Simulation summary

crystal  symmetry  system  theory  remark  ionization energy [eV]
SnBr2  P63/m  (10-11) surface, 8.1 Å film  SG4  -  6.04
GaLiO6Pb2(10-10)  P-31m  18.7 Å slab  DFT (r2SCAN)  -  6.59
I3InMn  -  film with its surfaces parallel to the (110) planes, thickness t ≈ 8 Å (ordered-cell indices), Cl substitution at the outermost I sites  HSE12  -  6.50
AlHSiSr  -  film with its surfaces parallel to the (11-20) planes, ≈8 Å thick, H → F substitution at the outermost H sites  DFT (r2SCAN)  -  4.19
BaSrTe2(11-20)  R3m  4.7 Å slab  hybrid DFT (HSE06)  -  4.69
Mg2Se2Te3Zn3(11-20)  R3m  8.5 Å slab  DFT-PBEsol  -  5.46
KRhSe2  R3m  (11-20) surface, 9.6 Å film  WC  -  3.35
Hf3S3Se2Te  -  neutral S on the Se site (SSe) in a sheet, 36 atoms/cell  AM05  doubtful  5.60